r2SCAN+rVV10 gives the reaction Si-CH3 + HBr → Si-Br + CH4 of one molecule with one Si-CH3 bond in hydrogenated amorphous silicon carbonitride (SiCN:H) with 39% H (modelled as Si36N22C28H54) (at one 1.87 Å bond picked for a low transition state, with the attacked Si bonded to 1 N and 3 C, and the leaving C to 3 H and 1 Si at angles of 111°, 111° and 112° to the bond, with the molecule beside it, before it reacts) (remark: the glass is a bond-switching model) a partial charge of the attacked silicon from Bader analysis of 2.87 e, a net Bader charge on the departing C of -0.65 e, a Bader effective charge of the Br atom originating from the molecule of -0.12 e and a Bader effective charge of the H atom that undergoes transfer of 0.13 e. r2SCAN+rVV10 gives the reaction Si-O + HF → Si-F + H-O of one molecule with one Si-O bond in amorphous SiOCN with 11% H (modelled as Si40O40N18C10H14) (at one 1.64 Å bond picked for a low product, with the attacked Si bonded to 3 O and 1 C, and the leaving O to 2 Si at an angle of 144° to the bond, before the molecule comes) (remark: the glass is a bond-switching model) a partial charge of the attacked silicon from Bader analysis of 3.09 e and a net Bader charge on the departing O of -1.63 e. r2SCAN+rVV10 gives the reaction Si-C + H2O → Si-OH + H-C of one molecule with one Si-C bond in CH₂-bridged OSG (SiCOH) with CH₂ at 25% of the bridging sites (modeled as Si₃₂C₁₆O₄₈H₃₂) (at one 1.87 Å bond picked for a low product, with the attacked Si bonded to 2 O and 2 C, and the leaving C to 2 H and 2 Si at angles of 107°, 111° and 116° to the bond, with the molecule beside it, before it reacts) (remark: the glass is a bond-switching model) a partial charge of the attacked silicon from Bader analysis of 3.03 e, a net Bader charge on the departing C of -1.46 e, a Bader effective charge of the O atom originating from the molecule of -1.24 e and a Bader effective charge of the H atom that undergoes transfer of 0.61 e. r2SCAN+rVV10 gives the reaction Si-O + H2 → Si-H + H-O of one molecule with one Si-O bond in porous organosilicate glass (SiCOH) with two methyl groups to three Si (modelled as Si27C18O45H54) (at one 1.63 Å bond picked as typical, with the attacked Si bonded to 3 O and 1 C, and the leaving O to 2 Si at an angle of 133° to the bond, in the product) (remark: the glass is a bond-switching model) a partial charge of the attacked silicon from Bader analysis of 3.02 e, a net Bader charge on the departing O of -1.48 e, a QTAIM charge of the molecule's attacking H atom of -0.67 e and a Bader effective charge of the H atom that undergoes transfer of 0.66 e. r2SCAN+rVV10 predicts that the reaction Si-H + HCl → Si-Cl + H2 of one molecule with one Si-H bond in a-SiC:H (42 at.% H, Si₄₀C₄₄H₆₀) (at one 1.49 Å bond picked for a low transition state, with the attacked Si bonded to 1 H and 3 C, and the leaving H to 1 Si, with the molecule beside it, before it reacts) (remark: the glass is a bond-switching model) has a partial charge of the attacked silicon from Bader analysis of 2.72 e, a net Bader charge on the departing H of -0.66 e, a Bader effective charge of the Cl atom originating from the molecule of -0.40 e and a Bader effective charge of the H atom that undergoes transfer of 0.34 e. r2SCAN+rVV10 predicts that the reaction Si-O + NH3 → Si-NH2 + H-O of one molecule with one Si-O bond in SiO₂ in the amorphous state (at the top of the reaction barrier for one typical 1.63 Å bond, first shell of attacked Si: 4 O, of departing O: 2 Si, starting angle at O 126°) (remark: a learned potential made the glass) has a partial charge of the attacked silicon from Bader analysis of 3.21 e, a net Bader charge on the departing O of -1.54 e, a Bader effective charge of the N atom originating from the molecule of -1.54 e and a Bader effective charge of the H atom that undergoes transfer of 0.58 e. r2SCAN+rVV10 gives the reaction Si-N + NH3 → Si-NH2 + H-N of one molecule with one Si-N bond in Si₂N₂O in the amorphous state (in the pre-reactive complex formed at one typical 1.75 Å bond, where the Si to be attacked has 4 N neighbours in the host and the leaving N binds 3 Si at 90° and 151° to that bond) (remark: a learned potential made the glass; other bonds change too) a partial charge of the attacked silicon from Bader analysis of 3.10 e, a net Bader charge on the departing N of -2.29 e, a Bader effective charge of the N atom originating from the molecule of -1.45 e and a Bader effective charge of the H atom that undergoes transfer of 0.46 e. r2SCAN+rVV10 predicts that the reaction Si-F + H2 → Si-H + HF of one molecule with one Si-F bond in FSG (SiOF) with 7 at.% F (modeled as Si₃₆F₈O₆₈) (at one 1.58 Å bond picked as typical, with the attacked Si bonded to F at 1.58, O at 1.60, O at 1.61 and O at 1.61 Å, and the leaving F to 1 Si, in the product) (remark: the glass is a bond-switching model) has a partial charge of the attacked silicon from Bader analysis of 3.12 e and a QTAIM charge of the molecule's attacking H atom of -0.65 e. r2SCAN+rVV10 gives the reaction Si-O + H2O → Si-OH + H-O of one molecule with one Si-O bond in amorphous SiO₂ (OH/Si = 1/6, modeled as Si₃₆O₇₅H₆) (at one 1.62 Å bond picked for a low product, with the attacked Si bonded to 4 O, and the leaving O to 2 Si at an angle of 152° to the bond, before the molecule comes) (remark: the glass is a bond-switching model) a partial charge of the attacked silicon from Bader analysis of 3.27 e and a net Bader charge on the departing O of -1.64 e. r2SCAN+rVV10 gives the reaction Si-CH3 + H2 → Si-H + CH4 of one molecule with one Si-CH3 bond in methylated silica glass (SiCOH) with three Si atoms per methyl group (simulation cell Si₃₀C₁₀O₅₅H₃₀) (TS structure, single representative site, starting from Si-C length 1.84 Å, attacked Si coordination 3 O + 1 C, leaving C coordination 3 H + 1 Si, angles at C of 111, 111 and 111 deg to the bond) (remark: the glass is a bond-switching model; other bonds change too) a partial charge of the attacked silicon from Bader analysis of 3.19 e, a net Bader charge on the departing C of -0.49 e, a QTAIM charge of the molecule's attacking H atom of -0.51 e and a Bader effective charge of the H atom that undergoes transfer of 0.12 e. r2SCAN+rVV10 predicts that the reaction Si-H + H2 → Si-H + H2 of one molecule with one Si-H bond in a-SiN:H with 20 at.% H (Si₄₄N₆₂H₂₆ model) (at one 1.49 Å bond picked for a low transition state, with the attacked Si bonded to 1 H and 3 N, and the leaving H to 1 Si, with the molecule beside it, before it reacts) (remark: the glass is a bond-switching model) has a partial charge of the attacked silicon from Bader analysis of 3.00 e, a net Bader charge on the departing H of -0.69 e, a QTAIM charge of the molecule's attacking H atom of -0.05 e and a Bader effective charge of the H atom that undergoes transfer of 0.03 e.